Simulation summary

[PBEsol on rescaled r2SCAN geometries] cubic iridium (Ir) (Fm-3m), freestanding 3.11-nm-thick (111)-oriented thin film, 14-atomic-layer slab, ordered N adsorption on the top side at a coverage of 7.8 × 10¹⁴ atoms/cm², conduction along [1-21] at 300 K (remark: not checked against measurements): ballistic conductance per unit width G/W = 60.2 G₀/nm, ballistic conductance per unit area = 1.51 ×10¹⁵ S/m², ratio of ballistic conductance per cross-sectional area to that of the bulk = 0.744, conductivity ratio σ/σ_bulk assuming equal, constant relaxation times = 0.574, ballistic conductance normalized to the clean-film value in the same crystallographic direction = 0.889
[PBEsol on rescaled r2SCAN geometries] cubic triniobium aluminide (Nb3Al) (Pm-3n), freestanding 0.46-nm-thick (100)-oriented thin film, 3-layer slab, Al/Nb-terminated on both sides, transport along the lower-conductivity in-plane <100> direction at 300 K (remark: not checked against measurements; functionals differ widely on its moments): ballistic conductance per width G/W at -0.2 eV relative to the Fermi level = 3.43 G₀/nm, ballistic conductance per width G/W at -0.1 eV relative to the Fermi level = 4.10 G₀/nm, ballistic conductance per width G/W at +0.1 eV relative to the Fermi level = 4.92 G₀/nm, ballistic conductance per width G/W at +0.2 eV relative to the Fermi level = 4.85 G₀/nm
[PBEsol] cubic nickel (Ni) (Fm-3m), freestanding 1.21-nm-thick (100)-oriented thin film, conduction along [001] at 300 K, 7 atomic planes thick (remark: not checked against measurements): ballistic conductance per unit width G/W = 26.0 G₀/nm, ballistic conductance per unit area = 1.66 ×10¹⁵ S/m², ratio of ballistic conductance per cross-sectional area to that of the bulk = 0.856, conductivity ratio σ/σ_bulk assuming equal, constant relaxation times = 0.828, majority-spin fraction of the ballistic conductance = 31 %
[PBEsol on rescaled r2SCAN geometries] Au (Fm-3m), free-standing 0.71 nm thick (111) film, 3 atomic layers, with 6.8 O atoms/nm² adsorbed in an ordered layer on the top face, 300 K, current along [1-21] (remark: not checked against measurements; partly reconstructed from the ideal cut): ballistic conductance per width G/W at -0.2 eV relative to the Fermi level = 4.86 G₀/nm, ballistic conductance per width G/W at -0.1 eV relative to the Fermi level = 4.96 G₀/nm, ballistic conductance per width G/W at +0.1 eV relative to the Fermi level = 5.00 G₀/nm, ballistic conductance per width G/W at +0.2 eV relative to the Fermi level = 5.00 G₀/nm
[RPBE on rescaled r2SCAN geometries] cubic scandium trialuminide (Al3Sc) (Pm-3m), freestanding 3.07-nm-thick (111)-oriented thin film, 13-atomic-layer slab, ordered F adsorption on the top side at a coverage of 3.5 × 10¹⁴ atoms/cm², conduction along [10-1] at 300 K (remark: not checked against measurements): ballistic conductance per unit width G/W = 14.3 G₀/nm, ballistic conductance per unit area = 0.357 ×10¹⁵ S/m², ratio of ballistic conductance per cross-sectional area to that of the bulk = 0.635, conductivity ratio σ/σ_bulk assuming equal, constant relaxation times = 0.403, ballistic conductance normalized to the clean-film value in the same crystallographic direction = 0.948
[RPBE on rescaled r2SCAN geometries] Al3Ir (P63/mmc), free-standing 0.77 nm thick (0001) film, 6 atomic layers, both faces Al-terminated and cut 1.32 Å above the next Al/Ir layer, 300 K, current along [11-20] (remark: not checked against measurements): ballistic conductance per width G/W at -0.2 eV relative to the Fermi level = 5.23 G₀/nm, ballistic conductance per width G/W at -0.1 eV relative to the Fermi level = 5.80 G₀/nm, ballistic conductance per width G/W at +0.1 eV relative to the Fermi level = 5.06 G₀/nm, ballistic conductance per width G/W at +0.2 eV relative to the Fermi level = 4.64 G₀/nm
[RPBE on rescaled r2SCAN geometries] cubic PtAl (P213), freestanding 0.73-nm-thick (100)-oriented thin film, 6-atomic-layer slab, both sides Al/Pt-terminated and cleaved 0.92 Å above the next Al/Pt plane, top side covered by an ordered Cl overlayer (4.2 atoms nm⁻²), at 300 K, current parallel to the less conductive in-plane <100> axis (remark: not checked against measurements): ballistic conductance per width G/W at -0.2 eV relative to the Fermi level = 3.96 G₀/nm, ballistic conductance per width G/W at -0.1 eV relative to the Fermi level = 3.60 G₀/nm, ballistic conductance per width G/W at +0.1 eV relative to the Fermi level = 3.86 G₀/nm, ballistic conductance per width G/W at +0.2 eV relative to the Fermi level = 3.81 G₀/nm
[PBEsol on rescaled r2SCAN geometries] tetragonal Os2Al3 (I4/mmm), freestanding 0.66-nm-thick (110)-oriented thin film, conduction along [1-10] at 300 K, 3 atomic planes thick (remark: not checked against measurements): ballistic conductance per unit width G/W = 7.07 G₀/nm, ballistic conductance per unit area = 0.831 ×10¹⁵ S/m², ratio of ballistic conductance per cross-sectional area to that of the bulk = 1.44, conductivity ratio σ/σ_bulk assuming equal, constant relaxation times = 0.833
[PBEsol on rescaled r2SCAN geometries] tetragonal copper dialuminide (CuAl2) (I4/mcm), freestanding 0.75-nm-thick (101)-oriented thin film, 12-atomic-layer slab, both surfaces Al-terminated, unrelaxed spacing of 0.34 Å to the subsurface Cu layer, ordered F adlayer (4.3 atoms/nm²) on the top surface, T = 300 K, transport along [1-1-1] (remark: not checked against measurements): ballistic conductance per unit width G/W = 5.95 G₀/nm, ballistic conductance per unit area = 0.614 ×10¹⁵ S/m², ratio of ballistic conductance per cross-sectional area to that of the bulk = 0.625, conductivity ratio σ/σ_bulk assuming equal, constant relaxation times = 0.316, ballistic conductance normalized to the clean-film value in the same crystallographic direction = 0.921
[r2SCAN] Ti (P63/mmc), free-standing 0.93 nm thick (0001) film, 4 atomic layers, 300 K, current along [11-20] (remark: not checked against measurements; the relaxation wasn't fully converged; magnetic here, unlike the bulk, perhaps spuriously; functionals differ widely on its moments; very sensitive to the Fermi level): ballistic conductance per unit width G/W = 5.84 G₀/nm, ballistic conductance per unit area = 0.488 ×10¹⁵ S/m², ratio of ballistic conductance per cross-sectional area to that of the bulk = 0.797, conductivity ratio σ/σ_bulk assuming equal, constant relaxation times = 0.668, majority-spin fraction of the ballistic conductance = 72 %
[PBEsol on rescaled r2SCAN geometries] orthorhombic palladium monosilicide (PdSi) (Pnma), freestanding 1.84-nm-thick (001)-oriented thin film, atomic layers: 24, termination: Si on Pd (both faces), unrelaxed first interlayer spacing: 0.73 Å, temperature: 300 K, current direction: [010] (remark: not checked against measurements): ballistic conductance per unit width G/W = 11.3 G₀/nm, ballistic conductance per unit area = 0.479 ×10¹⁵ S/m², ratio of ballistic conductance per cross-sectional area to that of the bulk = 0.960, conductivity ratio σ/σ_bulk assuming equal, constant relaxation times = 0.787
[r2SCAN] tetragonal titanium trialuminide (Al3Ti) (I4/mmm), freestanding 3.21-nm-thick (001)-oriented thin film, D0_22, 15-layer slab with Al termination on both sides, T = 300 K, transport along [110] (remark: not checked against measurements): ballistic conductance per unit width G/W = 15.6 G₀/nm, ballistic conductance per unit area = 0.378 ×10¹⁵ S/m², ratio of ballistic conductance per cross-sectional area to that of the bulk = 0.765, conductivity ratio σ/σ_bulk assuming equal, constant relaxation times = 0.600